Compound  Case  Theory  Remark  Impurity segregation energy from substitutional solution in bulk iridium, energetically most favourable site (negative if bound) [eV]
S at the coincidence interface of Ir(111) with N-terminated wurtzite AlN(000-1)  one solute atom per 0.77 nm², matched at 4:3 surface cells, rotated by 30°, AlN strained by 1% and 1%  RPBE  not checked against measurements; an idealized interface, with no sites tried inside the AlN  -2.12
interfacial Cu at coincident Ir(111)/TiN(001)  area per solute 1.02 nm², supercell with 16:11 surface cells, rotation angle 4.3°, in-plane strains in TiN of 3.6% and 0.3%  DFT (r2SCAN)  not checked against measurements; an idealized interface, with no sites tried inside the TiN  -0.35
Mo solute atom in the Σ9 (114)/[1$\bar{1}$0] symmetric tilt GB of face-centred cubic Ir  solute coverage of one atom per 1.25 nm²  DFT (r2SCAN)  this method missed its lab check  -0.34